Calculated properties

Q: What does HSE06 give for WCoB [Pnma]?
A: The computed bandgap is 0.00 eV.

Q: What does HSE06 give for trigonal NaMg2PBr2 [No. 164]?
A: The computed bandgap is 3.31 eV.

Q: What does r2SCAN give for orthorhombic Cs4LiNi3O8 [No. 38]?
A: The computed bandgap is 0.36 eV.

Task: estimate the HSE06 result for AgSbKr2Cl6 [Fm-3m].
Answer: computed bandgap 1.17 eV

Q: What does PBE give for LaVN2 [P4/nmm]?
A: The computed bandgap is 0.00 eV.

Q: What does r2SCAN+rVV10 give for tetragonal Cs2SnI [No. 82]?
A: The computed bandgap is 1.38 eV.

Q: What does r2SCAN+rVV10 give for tetragonal SrBe2N2 [No. 140]?
A: The computed bandgap is 2.35 eV.

Q: What does HSE06 give for monoclinic TlI7 [No. 10]?
A: The computed bandgap is 1.20 eV.

Task: estimate the r2SCAN result for MgH(BH4) [I212121].
Answer: computed bandgap 4.51 eV

Task: estimate the r2SCAN result for hexagonal LaAuSb [No. 194].
Answer: computed bandgap 0.00 eV

Task: estimate the HSE06 result for cubic copper(I) nitride (Cu3N) [No. 221].
Answer: computed bandgap 0.87 eV
When Cu3N (Pm-3m) is measured, the optical gap is 1.92 eV (anti-ReO3, UV-vis absorption).

Q: What does PBEsol give for monoclinic Ir2Os3ReO12 [No. 10]?
A: The computed bandgap is 0.00 eV.